First-principles data

formula  system  functional  remark  result
MoO2Cl2 on Si0.5Ge0.5(100) with mixed Si–Ge dimers, OH on the Si end and H on the Ge end, on alternate sides of the row  non-dissociative adsorption, θ = 0.82 nm⁻²  HSE06-D3//r²SCAN+rVV10  not checked against measurements; one random arrangement of the alloy; at best metastable, as a reacted form is lower in r2SCAN+rVV10  adsorption energy (negative if bound) -1.05 eV
HCl adsorbed on the clean Mo(110) surface  non-dissociative adsorption, θ = 0.89 nm⁻²  RPA@PBEsol//r²SCAN+rVV10  not checked against measurements; at best metastable, as a reacted form is lower in r2SCAN+rVV10  adsorption energy (negative if bound) -0.23 eV
H2 on a clean silicon (100) surface, p(2×2) reconstruction with asymmetric (buckled) dimers  non-dissociative adsorption, θ = 0.85 nm⁻²  r²SCAN+rVV10  this method missed its lab check  adsorption energy (negative if bound) -0.06 eV
NH3 adsorbed on a (111) iridium surface already carrying 3.1 acetylacetonate groups per square nanometer  1.61 nm² cell, acac: acetylacetonate  optB88-vdW//rev-vdW-DF2  the same calculation in rev-vdW-DF2 missed its lab check on clean surfaces; the layer rearranges into a higher form than its reference, and a lower one may exist; the layer has a lower arrangement that the search missed; the search may have missed a lower arrangement of the layer  adsorption energy (negative if bound) -0.72 eV
Ta(NtBu)(NMe2)3 adsorbed on hydroxylated α-Al2O3(0001), with 15.3 bridging OH per nm²  non-dissociative adsorption, θ = 0.73 nm⁻²  HSE06-D3//r²SCAN+rVV10  not checked against measurements  adsorption energy (negative if bound) -1.24 eV
AlF3_ads on rhodium (111)  -  r²SCAN+rVV10//rev-vdW-DF2  the same calculation in rev-vdW-DF2 missed its lab check; the slab's lower magnetic state isn't used  adsorption energy (negative if bound) -1.69 eV; formation energy (against Al(s), HF(g) and H2(g)) -5.48 eV
acetic acid adsorbed on amorphous SiO2 with 4.1 Si-CH3 per nm²  non-dissociative adsorption, θ = 0.69 nm⁻²  r²SCAN+rVV10  not checked against measurements; one small patch, and a learned potential made the glass; at best metastable, as a reacted form is lower in r2SCAN+rVV10  adsorption energy (negative if bound) -0.59 eV
atomic I adsorbed on Si-terminated CoSi2(111)  -  rev-vdW-DF2  this method missed its lab check  adsorption energy (negative if bound) -2.52 eV; formation energy (against HI(g) and H2(g)) -1.39 eV
C2H4/a-HfO2 with 6.7 surface OH groups per nm²  non-dissociative adsorption, θ = 0.84 nm⁻²  HSE06-D3//r²SCAN+rVV10  not checked against measurements; one small patch, and a learned potential made the glass  adsorption energy (negative if bound) -0.56 eV
iPrOH adsorbed on diamond(100)-(2×1), with one H on each dimer atom  non-dissociative adsorption, θ = 0.99 nm⁻²  r²SCAN+rVV10  not checked against measurements  adsorption energy (negative if bound) -0.32 eV
NF3 adsorbed on TiN(111) with a full monolayer of O at the next N lattice sites and 1/3 ML H bonded to the O  non-dissociative adsorption, θ = 1.08 nm⁻²  vdW-DF2  not checked against measurements; an idealized termination; at best metastable, as a reacted form is lower in r2SCAN+rVV10  adsorption energy (negative if bound) -0.23 eV
SiCl4/a-InGaZnO4 with 6.9 surface OH groups per nm²  non-dissociative adsorption, θ = 0.86 nm⁻²  RPBE-D3//r²SCAN+rVV10  not checked against measurements; one small patch, and a learned potential made the glass; the surface is metastable, as it has a lower form; at best metastable, as a reacted form is lower in r2SCAN+rVV10  adsorption energy (negative if bound) -0.68 eV
β-Si3N4(0001) surface bearing 6.0 NH2 and 6.0 NH per nm², with adsorbed CO2  non-dissociative adsorption, θ = 0.67 nm⁻²  r²SCAN+rVV10  not checked against measurements  adsorption energy (negative if bound) -0.29 eV
Ni(dmap)2 adsorbed on Al/Ni-terminated NiAl(110)  dmap: 1-dimethylamino-2-propoxide  RPBE//rev-vdW-DF2  the same calculation in rev-vdW-DF2 missed its lab check  adsorption energy (negative if bound) -0.29 eV; formation energy (against Ni(s), CH4(g), H2O(g), NH3(g) and H2(g)) 12.29 eV
H2S adsorbed on GaN(10-10), with one F on each top Ga and one H on each top N  non-dissociative adsorption, θ = 1.01 nm⁻²  r²SCAN+rVV10  not checked against measurements  adsorption energy (negative if bound) -0.52 eV
adsorbed cyclo[CH2CH2CH2CH2CH2] on C54-phase TiSi2(111) (Si termination)  -  RPBE//rev-vdW-DF2  the same calculation in rev-vdW-DF2 missed its lab check  adsorption energy (negative if bound) 0.22 eV; formation energy (against CH4(g) and H2(g)) 4.33 eV